DFT results

Crystal; Space group; Case; Theory; Remark; Result
La3Tl2Ga; P-3m1, #164; -; HSE; without LO-TO splitting; highest Γ-point phonon frequency 128 cm-1
Sn2SiC; P3m1; +1% uniaxial strain along [0001]; HSE; -; wavenumber of the lowest-lying optical phonon at the Brillouin zone centre (negative if imaginary) 63.12 cm-1